First-principles data

Compound & Symmetry & System & Theory & Remark & Surface energy γ [J/m²] \\
\hline
PdNiSi₂ & #11 & (010) face, film thickness 5.1 Å & DFT-LDA & - & 1.86 \\
BaCdAsF & #129 & (100) face, film thickness 6.6 Å & PET-MAD-S 1.6 (machine-learned potential) & - & 0.71 \\
Li₂ZrN₂ & #164 & (101̄1) face, film thickness 7.5 Å & DFT (PBE) & doubtful: it includes the strain energy of another functional's geometry & 1.95 \\
Ge₂N₂O & #36 & (110) face, film thickness 9.8 Å & DFT (PBEsol) & - & 1.41 \\
TiMoN2 & P-3m1 & (10-10) surface, 4.9 Å film & revPBE & doubtful: it includes the strain energy of another functional's geometry & 1.78 \\
MoSi₃C₄ & #156 & (112̄0) face, film thickness 6.2 Å & r2SCAN meta-GGA & doubtful: it includes the strain energy of another functional's geometry & 2.40 \\
Pb₂SSe & #166 & (112̄0) face, film thickness 8.6 Å & r2SCAN meta-GGA & - & 0.29 \\
Al₂NP & #166 & (112̄0) face, film thickness 7.8 Å & SevenNet-0 (machine-learned potential) & - & 0.54 \\